Calculated properties

PBEsol (partly with r2SCAN force constants) + T-matrix and Boltzmann transport gives a nitrogen atom occupying an antimony lattice site (N(Sb)) in zinc blende aluminium antimonide (net charge -1, 1 unpaired e⁻, 1E20 defects/cc, free-carrier scattering omitted) (remark: the same calculation in r2SCAN missed its lab check on dopants that give free carriers; leaves out scattering by the defect's spin or reorientation) a mean phonon-defect scattering rate from the mass change alone (0.5 THz) of 0.061 ns⁻¹, a mean phonon-defect scattering rate from the mass change alone (1 THz) of 0.99 ns⁻¹, a mean phonon-defect scattering rate from the mass change alone (1.5 THz) of 7.9 ns⁻¹, a mean phonon-defect scattering rate from the mass change alone (2 THz) of 32 ns⁻¹ and a mean phonon-defect scattering rate from the mass change alone (3 THz) of 130 ns⁻¹.
HSE06 (partly with r2SCAN force constants) + T-matrix and Boltzmann transport predicts that a titanium atom occupying a carbon lattice site (Ti(C)) in zinc blende carborundum (charge state +1, 1 unpaired electron, off-center Ti, resembling a vacancy-interstitial pair, phonon-carrier scattering neglected, defect concentration 1×10²⁰ cm⁻³) (remark: the same calculation in r2SCAN missed its lab check on dopants that give free carriers; leaves out scattering by the defect's spin or reorientation; from a small supercell, whose images affect the defect strongly) has a mean phonon-defect scattering rate from the mass change alone (2 THz) of 0.12 ns⁻¹, a mean phonon-defect scattering rate from the mass change alone (3 THz) of 0.69 ns⁻¹, a mean phonon-defect scattering rate from the mass change alone (4 THz) of 2.8 ns⁻¹, a mean phonon-defect scattering rate from the mass change alone (6 THz) of 31 ns⁻¹, a mean phonon-defect scattering rate from the mass change alone (8 THz) of 99 ns⁻¹ and a mean phonon-defect scattering rate from the mass change alone (12 THz) of 37 ns⁻¹.
r2SCAN + T-matrix and Boltzmann transport gives iridium on a lattice site (Ir(Ge)) in diamond-cubic germanium (defects of charge -1 at 1 × 10²⁰ cm⁻³, no scattering by free electrons or holes) (remark: this method missed its lab check on dopants that give free carriers; rough, as its electronic state depends on the k-points) a mean phonon-defect scattering rate from the mass change alone (0.5 THz) of 0.032 ns⁻¹, a mean phonon-defect scattering rate from the mass change alone (1 THz) of 0.74 ns⁻¹, a mean phonon-defect scattering rate from the mass change alone (1.5 THz) of 10 ns⁻¹, a mean phonon-defect scattering rate from the mass change alone (2 THz) of 63 ns⁻¹, a mean phonon-defect scattering rate from the mass change alone (3 THz) of 23 ns⁻¹ and a mean phonon-defect scattering rate from the mass change alone (4 THz) of 9.4 ns⁻¹.
r2SCAN + T-matrix and Boltzmann transport gives Cd on In's site in zinc-blende InAs (F-43m) (charge -1, no free-carrier scattering, 1e20 defects/cm³) (remark: this method missed its lab check on dopants that give free carriers; the host's gap nearly or wholly closes in this functional) a mean phonon-defect scattering rate from the mass change alone (0.5 THz) of 2.9e-05 ns⁻¹, a mean phonon-defect scattering rate from the mass change alone (1 THz) of 0.00087 ns⁻¹, a mean phonon-defect scattering rate from the mass change alone (1.5 THz) of 0.020 ns⁻¹ and a mean phonon-defect scattering rate from the mass change alone (2 THz) of 0.022 ns⁻¹.
PBEsol (partly with r2SCAN force constants) + T-matrix and Boltzmann transport predicts that a beryllium atom occupying a gallium lattice site (Be(Ga)) in IGZO (R3m) (ordered model, q = -1, n_def = 1×10²⁰ cm⁻³, without phonon-carrier scattering) (remark: the same calculation in r2SCAN missed its lab check on dopants that give free carriers; the real, disordered material conducts heat much less well) has a mean phonon-defect scattering rate from the mass change alone (1.5 THz) of 0.39 ns⁻¹.
PBEsol (partly with r2SCAN force constants) + T-matrix and Boltzmann transport predicts that a vanadium atom occupying an aluminum lattice site in alpha-aluminium oxide (defect conc. 1E20/cm³, zero charge, 2 unpaired e⁻) (remark: the same calculation in r2SCAN missed its lab check; leaves out scattering by the defect's spin or reorientation; sensitive to a small gap between the defect's levels) has a mean phonon-defect scattering rate from the mass change alone (2 THz) of 0.069 ns⁻¹, a mean phonon-defect scattering rate from the mass change alone (3 THz) of 0.43 ns⁻¹, a mean phonon-defect scattering rate from the mass change alone (4 THz) of 1.8 ns⁻¹, a mean phonon-defect scattering rate from the mass change alone (6 THz) of 29 ns⁻¹, a mean phonon-defect scattering rate from the mass change alone (8 THz) of 57 ns⁻¹ and a mean phonon-defect scattering rate from the mass change alone (12 THz) of 27 ns⁻¹.
r2SCAN + T-matrix and Boltzmann transport gives Hf on In's site in wurtzite InN (P63mc) (charge +1, no free-carrier scattering, 1e20 defects/cm³) (remark: this method missed its lab check on dopants that give free carriers) a mean phonon-defect scattering rate from the mass change alone (0.5 THz) of 0.0064 ns⁻¹, a mean phonon-defect scattering rate from the mass change alone (1 THz) of 0.12 ns⁻¹, a mean phonon-defect scattering rate from the mass change alone (1.5 THz) of 0.79 ns⁻¹, a mean phonon-defect scattering rate from the mass change alone (2 THz) of 4.4 ns⁻¹, a mean phonon-defect scattering rate from the mass change alone (3 THz) of 17 ns⁻¹ and a mean phonon-defect scattering rate from the mass change alone (4 THz) of 13 ns⁻¹.
PBEsol (partly with r2SCAN force constants) + T-matrix and Boltzmann transport gives a chromium atom occupying a boron lattice site (Cr(B)) in zinc blende boron monophosphide (F-43m) (defects of charge -1 at 1 × 10²⁰ cm⁻³, no scattering by free electrons or holes) (remark: the same calculation in r2SCAN missed its lab check on dopants that give free carriers; from a small supercell, whose images affect the defect strongly) a mean phonon-defect scattering rate from the mass change alone (1.5 THz) of 0.072 ns⁻¹, a mean phonon-defect scattering rate from the mass change alone (2 THz) of 0.25 ns⁻¹, a mean phonon-defect scattering rate from the mass change alone (3 THz) of 1.7 ns⁻¹, a mean phonon-defect scattering rate from the mass change alone (4 THz) of 8.3 ns⁻¹, a mean phonon-defect scattering rate from the mass change alone (6 THz) of 130 ns⁻¹ and a mean phonon-defect scattering rate from the mass change alone (8 THz) of 69 ns⁻¹.
PBEsol (partly with r2SCAN force constants) + T-matrix and Boltzmann transport gives Ni on Ga's site in β-Ga2O3 (C2/m) (octahedral Ga site, charge +1, no free-carrier scattering, 1e20 defects/cm³) (remark: the same calculation in r2SCAN missed its lab check on dopants that give free carriers; the change in the bonds probably reaches beyond the atoms calculated; the longest shear waves are probably too slow) a mean phonon-defect scattering rate from the mass change alone (1 THz) of 0.0023 ns⁻¹.
HSE06 (partly with r2SCAN force constants) + T-matrix and Boltzmann transport gives a boron atom occupying an oxygen lattice site (B(O)) in wurtzite zinc monoxide (charge state +3, off-site B (interstitial–vacancy-like), free-carrier scattering neglected, defect concentration 1×10²⁰ cm⁻³) (remark: the same calculation in r2SCAN missed its lab check on dopants that give free carriers; from a small supercell, whose images affect the defect strongly; the force constants are rough) a mean phonon-defect scattering rate from the mass change alone (1.5 THz) of 0.0043 ns⁻¹, a mean phonon-defect scattering rate from the mass change alone (2 THz) of 0.013 ns⁻¹, a mean phonon-defect scattering rate from the mass change alone (3 THz) of 0.094 ns⁻¹ and a mean phonon-defect scattering rate from the mass change alone (4 THz) of 0.10 ns⁻¹.
PBEsol (partly with r2SCAN force constants) + T-matrix and Boltzmann transport predicts that a cobalt atom occupying an aluminum lattice site (Co(Al)) in wurtzite aluminium nitride (P63mc) (defects of charge +2 at 1 × 10²⁰ cm⁻³, no scattering by free electrons or holes) (remark: the same calculation in r2SCAN missed its lab check on dopants that give free carriers; from a small supercell, whose images affect the defect strongly) has a mean phonon-defect scattering rate from the mass change alone (2 THz) of 0.21 ns⁻¹, a mean phonon-defect scattering rate from the mass change alone (3 THz) of 1.3 ns⁻¹, a mean phonon-defect scattering rate from the mass change alone (4 THz) of 6.1 ns⁻¹, a mean phonon-defect scattering rate from the mass change alone (6 THz) of 88 ns⁻¹, a mean phonon-defect scattering rate from the mass change alone (8 THz) of 50 ns⁻¹ and a mean phonon-defect scattering rate from the mass change alone (12 THz) of 40 ns⁻¹.
HSE06 (partly with r2SCAN force constants) + T-matrix and Boltzmann transport predicts that a copper atom occupying a magnesium lattice site (Cu(Mg)) in rock salt magnesium monoxide (1 × 10²⁰ cm⁻³ neutral defects, each with 1 unpaired spin) (remark: the same calculation in r2SCAN missed its lab check; leaves out scattering by the defect's spin or reorientation; from a small supercell, whose images affect the defect strongly) has a mean phonon-defect scattering rate from the mass change alone (2 THz) of 0.29 ns⁻¹, a mean phonon-defect scattering rate from the mass change alone (3 THz) of 2.1 ns⁻¹, a mean phonon-defect scattering rate from the mass change alone (4 THz) of 12 ns⁻¹, a mean phonon-defect scattering rate from the mass change alone (6 THz) of 170 ns⁻¹, a mean phonon-defect scattering rate from the mass change alone (8 THz) of 37 ns⁻¹ and a mean phonon-defect scattering rate from the mass change alone (12 THz) of 18 ns⁻¹.
r2SCAN + T-matrix and Boltzmann transport predicts that a cobalt atom occupying a tin lattice site (Co(Sn)) in cassiterite (tin(IV) oxide) (1 × 10²⁰ cm⁻³ neutral defects, each with 1 unpaired spin) (remark: this method missed its lab check; leaves out scattering by the defect's spin or reorientation) has a mean phonon-defect scattering rate from the mass change alone (1.5 THz) of 0.19 ns⁻¹, a mean phonon-defect scattering rate from the mass change alone (2 THz) of 0.66 ns⁻¹, a mean phonon-defect scattering rate from the mass change alone (3 THz) of 4.2 ns⁻¹, a mean phonon-defect scattering rate from the mass change alone (4 THz) of 21 ns⁻¹, a mean phonon-defect scattering rate from the mass change alone (6 THz) of 40 ns⁻¹ and a mean phonon-defect scattering rate from the mass change alone (8 THz) of 34 ns⁻¹.
r2SCAN + T-matrix and Boltzmann transport predicts that substitutional Er in diamond (C) (charge +1, no free-carrier scattering, 1e20 defects/cm³) (remark: this method missed its lab check on dopants that give free carriers; rough, as its electronic state depends on the k-points; its structure depends on the supercell's size) has a mean phonon-defect scattering rate from the mass change alone (4 THz) of 19 ns⁻¹, a mean phonon-defect scattering rate from the mass change alone (6 THz) of 990 ns⁻¹, a mean phonon-defect scattering rate from the mass change alone (8 THz) of 320 ns⁻¹, a mean phonon-defect scattering rate from the mass change alone (12 THz) of 80 ns⁻¹, a mean phonon-defect scattering rate from the mass change alone (16 THz) of 55 ns⁻¹ and a mean phonon-defect scattering rate from the mass change alone (24 THz) of 76 ns⁻¹.
r2SCAN + T-matrix and Boltzmann transport predicts that a manganese atom occupying a hafnium lattice site (Mn(Hf)) in m-hafnium dioxide (defect charge -2, spin moment 5 μB, concentration 1·10²⁰ cm⁻³, neglecting scattering by free electrons and holes) (remark: this method missed its lab check on dopants that give free carriers; leaves out scattering by the defect's spin or reorientation; the host's anharmonic force constants fit less well than usual) has a mean phonon-defect scattering rate from the mass change alone (1.5 THz) of 0.51 ns⁻¹, a mean phonon-defect scattering rate from the mass change alone (2 THz) of 1.6 ns⁻¹, a mean phonon-defect scattering rate from the mass change alone (3 THz) of 10 ns⁻¹, a mean phonon-defect scattering rate from the mass change alone (4 THz) of 34 ns⁻¹, a mean phonon-defect scattering rate from the mass change alone (6 THz) of 48 ns⁻¹ and a mean phonon-defect scattering rate from the mass change alone (8 THz) of 31 ns⁻¹.
r2SCAN + T-matrix and Boltzmann transport gives an indium atom occupying a zinc lattice site (In(Zn)) in zinc telluride (F-43m) (defects of charge +1 at 1 × 10²⁰ cm⁻³, no scattering by free electrons or holes) (remark: this method missed its lab check on dopants that give free carriers; the change in the bonds probably reaches beyond the atoms calculated) a mean phonon-defect scattering rate from the mass change alone (0.5 THz) of 0.015 ns⁻¹, a mean phonon-defect scattering rate from the mass change alone (1 THz) of 0.58 ns⁻¹, a mean phonon-defect scattering rate from the mass change alone (1.5 THz) of 11 ns⁻¹ and a mean phonon-defect scattering rate from the mass change alone (2 THz) of 7.6 ns⁻¹.